Mg$_{2}$Pd$_{9}$Sn in I4mm, No. 107 / DFT (r2SCAN) / number of electrons in occupied 4d states per Pd atom: 9.4 / occupied Pd 4d band centre relative to E$_{F}$: -2.57 eV / number of electrons in occupied 5s states per Sn atom: 1.4 / occupied Sn 5s band centre relative to E$_{F}$: -7.79 eV / number of electrons in occupied 5p states per Sn atom: 2.4 / occupied Sn 5p band centre relative to E$_{F}$: -4.24 eV
AuLaNi in P2$_{1}$/c, No. 14 / DFT (r2SCAN) / number of electrons in occupied 5d states per Au atom: 9.6 / occupied Au 5d band centre relative to E$_{F}$: -4.98 eV
AlAtCaO$_{6}$ in P$\bar{3}$1c, No. 163 / DFT (r2SCAN) / number of electrons in occupied 3p states per Al atom: 0.6 / aluminum 3p band centre (filled states only, valence band top at zero): -3.25 eV / number of electrons in occupied 6p states per At atom: 1.6 / astatine 6p band centre (filled states only, valence band top at zero): -5.11 eV / number of electrons in occupied 2p states per O atom: 5.0 / oxygen 2p band centre (filled states only, valence band top at zero): -1.79 eV
KSnAsTe3 in P21/m / r²SCAN+rVV10 / number of electrons in occupied 4s states per As atom: 2.0 / arsenic 4s band centre (filled states only, valence band top at zero): -10.94 eV / number of electrons in occupied 4p states per As atom: 2.9 / arsenic 4p band centre (filled states only, valence band top at zero): -4.63 eV / number of electrons in occupied 5s states per Te atom: 1.8 / tellurium 5s band centre (filled states only, valence band top at zero): -11.31 eV
RaSb$_{2}$Sr$_{2}$ in P$\bar{3}$m1, No. 164 / r²SCAN+rVV10 / number of electrons in occupied 5s states per Sb atom: 1.8 / antimony 5s band centre (filled states only, valence band top at zero): -7.50 eV / number of electrons in occupied 5p states per Sb atom: 5.0 / antimony 5p band centre (filled states only, valence band top at zero): -0.63 eV
Gd(NO$_{3}$)$_{3}$·6H$_{2}$O in P$\bar{1}$, No. 2 / r²SCAN+rVV10 / number of electrons in occupied 4f states per Gd atom: 7.1 / gadolinium 4f band centre (filled states only, valence band top at zero): -2.26 eV / number of electrons in occupied 2p states per O atom: 4.7 / oxygen 2p band centre (filled states only, valence band top at zero): -3.22 eV
Mn$_{3}$Rh$_{4}$Ta in P4/mmm, No. 123 / DFT (r2SCAN) / number of electrons in occupied 5d states per Ta atom: 3.7 / occupied Ta 5d band centre relative to E$_{F}$: -3.58 eV / number of electrons in occupied 3d states per Mn atom: 5.5 / occupied Mn 3d band centre relative to E$_{F}$: -2.85 eV / number of electrons in occupied 4d states per Rh atom: 8.4 / occupied Rh 4d band centre relative to E$_{F}$: -3.00 eV
C14H10N4O6Zn in P-1 / r²SCAN+rVV10 / number of electrons in occupied 3d states per Zn atom: 10 / zinc 3d band centre (filled states only, valence band top at zero): -3.68 eV / number of electrons in occupied 2p states per C atom: 2.5 / carbon 2p band centre (filled states only, valence band top at zero): -4.98 eV / number of electrons in occupied 2p states per O atom: 4.8 / oxygen 2p band centre (filled states only, valence band top at zero): -3.10 eV